* Σ = 5 (210) rhodium grain boundary with nitrogen segregated to the tight substitutional site: PET-MAD (a learned potential) segregation energy normalized by the number of defects -0.721 eV, specific grain-boundary energy 0.656 J m-2, GB excess volume 0.554 angstrom
* a Σ3(111) grain boundary in W with its roomy atom taken out and its tight atom taken out: r2SCAN (relaxing) segregation energy normalized by the number of defects -3.50 eV, specific grain-boundary energy 2.73 J m-2, GB excess volume 0.316 angstrom, specific GB resistivity γ 1.337 fΩ m²